First-principles data

InGaAl2O6 (space group R3), R3 order with 25% unlike pairs by MS2 => calculated band gap 3.55 eV
beta-Si3N4 by DFT (r2SCAN) => calculated band gap 4.90 eV [lab value: Si3N4 (amorphous): band gap = 5.0 eV (298 K)]